Computed values

Q: What does HSE06 hybrid DFT give for a Va(Pt)[0] center (site 3 of 4) in Pt₄CuAl₇ (space group #160) (relative to the pure elements, supercell of 48 atoms) (remark: doubtful: it includes the strain energy of another functional's geometry)?
A: The ΔEf is 3.38 eV.

Q: What does DFT-LDA give for a Va(Pd)[0] center (10-fold site) in BaPt₄Pd₈ (space group #12) (relative to the pure elements, supercell of 26 atoms) (remark: doubtful: it includes the strain energy of another functional's geometry)?
A: The ΔEf is 1.49 eV.

Q: What does r2SCAN+SOC give for a neutral Y-on-Sc antisite (site 1 of 2) in Y2Sc4AlN7 (space group R-3m) (42-atom cell, from the pure elements)?
A: The ΔEf is 0.88 eV.

Q: What does HSE06 hybrid DFT give for a neutral In-on-Au antisite in Ni2AuIn (space group P4/mmm) (32-atom cell, from the pure elements) (remark: doubtful: it includes the strain energy of another functional's geometry)?
A: The ΔEf is -0.12 eV.